DFT results

1. monoclinic YHoNa2Se4 (space group P2/m, #10): r2SCAN+rVV10 electron effective mass along a direction 5° from the reciprocal axis c* 0.69 m_0, electron effective mass perpendicular to that direction 0.47 m_0